First-principles data

r2SCAN run on monoclinic Rb2NiSe3 (C2/m) finished: crystallographic density Dx = 4.18 g/cm^3, energy above the convex hull of competing phases = 38 meV per atom, cohesive energy = 3.14 eV atom⁻¹
r2SCAN+rVV10 run on triclinic CaLaThB3N6 (P-1) finished: crystallographic density Dx = 6.00 g/cm^3, energy above the convex hull of competing phases = 28 meV per atom, cohesive energy = 6.62 eV atom⁻¹
r2SCAN run on hexagonal W3Ni3SiP2 (P-62m) finished: crystallographic density Dx = 12.29 g/cm^3, energy above the convex hull of competing phases = 71 meV per atom, cohesive energy = 5.82 eV atom⁻¹, DOS at the Fermi level = 0.28 per eV per atom
r2SCAN+U run on orthorhombic InTi2RuO5 (Cmcm) finished: crystallographic density Dx = 5.74 g/cm^3, energy above the convex hull of competing phases = 331 meV per atom, DOS at the Fermi level = 0.16 per eV per atom
r2SCAN+rVV10 run on NbBi2Sb (C2/m) finished: crystallographic density Dx = 9.78 g/cm^3, energy above the convex hull of competing phases = 141 meV per atom, cohesive energy = 3.71 eV atom⁻¹, DOS at the Fermi level = 0.49 per eV per atom
r2SCAN run on orthorhombic Ag2HfIrO5 (Pmn2_1) finished: crystallographic density Dx = 9.50 g/cm^3, energy above the convex hull of competing phases = 57 meV per atom, cohesive energy = 5.29 eV atom⁻¹, DOS at the Fermi level = 0.08 per eV per atom
r2SCAN run on BaY2Mg2C3 (P-1) finished: crystallographic density Dx = 3.58 g/cm^3, energy above the convex hull of competing phases = 58 meV per atom, cohesive energy = 4.84 eV atom⁻¹, DOS at the Fermi level = 0.36 per eV per atom
r2SCAN run on orthorhombic LaAs (Cmcm) finished: crystallographic density Dx = 6.27 g/cm^3, energy above the convex hull of competing phases = 204 meV per atom, cohesive energy = 5.03 eV atom⁻¹, DOS at the Fermi level = 0.04 per eV per atom; vs experiment: LaAs (Fm-3m): cohesive energy = 1039 kJ/mol (heats of formation)
r2SCAN run on monoclinic La2Mg3Ge3 (C2/m) finished: crystallographic density Dx = 4.88 g/cm^3, energy above the convex hull of competing phases = 6 meV per atom, cohesive energy = 3.78 eV atom⁻¹, DOS at the Fermi level = 0.11 per eV per atom
r2SCAN+rVV10 run on orthorhombic K5NaHg3PbSn2 (Amm2) finished: crystallographic density Dx = 4.95 g/cm^3, energy above the convex hull of competing phases = 27 meV per atom, cohesive energy = 1.78 eV atom⁻¹, DOS at the Fermi level = 0.03 per eV per atom
r2SCAN+U run on monoclinic BaMnTaO5 (C2/m) finished: crystallographic density Dx = 7.06 g/cm^3, energy above the convex hull of competing phases = 53 meV per atom
r2SCAN+U run on alpha-quartz GeO2 (P3_121) finished: crystallographic density Dx = 4.26 g/cm^3; vs experiment: density = 4.28 g/cm³ (hexagonal quartz-like)
r2SCAN run on tetragonal ScRuN (P4_2/mmc) finished: crystallographic density Dx = 6.45 g/cm^3, energy above the convex hull of competing phases = 639 meV per atom, cohesive energy = 5.85 eV atom⁻¹, DOS at the Fermi level = 0.34 per eV per atom
r2SCAN run on tetragonal Co6Ir2B (P4_2/m) finished: crystallographic density Dx = 12.19 g/cm^3, energy above the convex hull of competing phases = 86 meV per atom, cohesive energy = 5.40 eV atom⁻¹, DOS at the Fermi level = 0.63 per eV per atom
r2SCAN run on rhombohedral Ni7Fe2Si3O16 (R3m) finished: crystallographic density Dx = 5.37 g/cm^3, energy above the convex hull of competing phases = 13 meV per atom, cohesive energy = 5.47 eV atom⁻¹
r2SCAN+U run on MnTcO3 (R3c) finished: crystallographic density Dx = 6.03 g/cm^3, energy above the convex hull of competing phases = 3 meV per atom